Simulation summary

PBEsol gives YLuO3 (Pnma) (+3% biaxial strain in the (001) plane) an ε(0) of 40.2.

r²SCAN gives MgZn4Se3Te2 (Cm) (-1% biaxial strain in the (001) plane) an ε(0) of 9.3.

r2SCAN+D3(BJ) gives double perovskite Sr2AlTaO6 (Fm-3m) an ε(0) of 22.3. In the lab, it shows a static permittivity of 12.

PBEsol predicts that Bi2O5Si (No. 36) (-1.5% (100) biaxial strain) has an ε(0) of 31.3. Experiment gives unstrained Bi2O5Si (orthorhombic, Cmc21) a static permittivity of 30.